1. dissociation of adsorbed CH2CHCH2O into adsorbed CH2CHCHO and H on Ru(0001): harmonic transition-state theory on rev-vdW-DF2 (remark: this method missed its lab check on barriers) log10 of the forward rate constant in s⁻¹ at 200 °C 9.6, log10 of the forward rate constant in s⁻¹ at 300 °C 10.2, log10 of the forward rate constant in s⁻¹ at 400 °C 10.7, log10 of the reverse reaction rate per site in s⁻¹ at unit coverages and 300 °C 4.8
2. CH3NC* + O* -> CH2NC* + OH* on Mo (111): harmonic transition-state theory on RPBE//rev-vdW-DF2 lg(k_f/s⁻¹) at 200 °C, site-normalised, unit coverages -0.7, lg(k_f/s⁻¹) at 300 °C, site-normalised, unit coverages 1.5, lg(k_f/s⁻¹) at 400 °C, site-normalised, unit coverages 3.1, log10 of the reverse reaction rate per site in s⁻¹ at unit coverages and 300 °C 5.3